- ordered In₀.₅Al₀.₅N (space group P3m1), +1.5% biaxial strain in the (0001) plane: HSE06@PBE calculated E_g 2.18 eV; vs experiment: In0.5Al0.5N (alloy, wurtzite, P63mc): optical gap 2.56 eV (film, sputtered on sapphire, degenerate n-type 10^20-10^21 cm-3, Burstein-Moss shifted)
- ordered Mg₀.₅Zn₀.₅Ga₂O₄ (space group F4̄3m), on the lattice of MgZnIn4O8: PBE0@PBE calculated E_g 3.70 eV; vs experiment: unstrained Mg0.5Zn0.5Ga2O4 (alloy, spinel, Fd-3m): optical gap 4.75 eV (single crystal, optical absorption)